Calculated properties

Ga4NP2Sb [P3m1] by r²SCAN+SOC → volume 19.9 Å³/atom
EuFCl [P4/nmm] by PET-OMat-S (machine-learned potential) (remark: without LO-TO splitting) → ω_max(Γ) 290 cm-1